DFT results

Compound  System  Functional  Remark  Core-level Al 2p3/2 binding-energy shift (relative to the substrate's own line) [eV]
clean α-Al₂O₃(0001)  surface Al atom (bonded to 3 O, and to F of the adsorbate; 0.2 Å above the adsorbate-free surface's top heavy atom) beside intact adsorbed CF3COOH, coverage 0.73 per nm²  PBEsol ΔSCF on r²SCAN+rVV10 geometries  its lab check passed, but had no case like this; at best metastable, as a reacted form is lower; a bond of the surface opens  0.37